Crystal  Case  Method  Magnetic moment within the Co's atomic spheres (at 11.99 fs) [μB]  Magnetic moment within the Co's atomic spheres (at 23.29 fs) [μB]  Magnetic moment within the Co's atomic spheres (at 35.24 fs) [μB]  Magnetic moment within the Co's atomic spheres (at 48.07 fs) [μB]  Magnetic moment within the Co's atomic spheres (at 64.56 fs) [μB]  Magnetic moment within the Co's atomic spheres (at 80.36 fs) [μB]
bare Co(0001) surface  recoil ejection of Co from the surface, initial kinetic energy 7.9 eV on the highest Co atom (Co-Co bonds to the surface: 9), velocity 25° from the outward normal at a random open azimuth, 0.63 nm² cell, 0 K, one trajectory  r2SCAN molecular dynamics  2.04  2.16  2.25  2.29  2.32  2.38